With r²SCAN, we obtain for ZrPd2Si2 in Cmc21 a bulk modulus K of 171 GPa.
Calculations on Pt<sub>3</sub>RhLa<sub>4</sub> in Pmm2 with r²SCAN yield an intensity reflection coefficient at 450 nm of 48 %, an intensity reflection coefficient at 550 nm of 49 %, an intensity reflection coefficient at 633 nm of 48 % and an intensity reflection coefficient at 650 nm of 48 %.
Calculations on Cs3Hg2F9 in P-3m1 with r²SCAN yield a B/G ratio of 2.28, a P-wave velocity V<sub>P</sub> of 2.55 km/s, a shear wave velocity of 1.34 km/s, a mean acoustic wave velocity of 1.50 km/s, a Debye temperature (Θ<sub>D</sub>) of 164 K and a minimal lattice thermal conductivity (k<sub>min</sub>) of 0.39 W/m·K.
Calculations on SnRh<sub>2</sub>Sc<sub>3</sub> in P4/mmm with r²SCAN yield a mean atomic volume of 18.7 A^3/atom.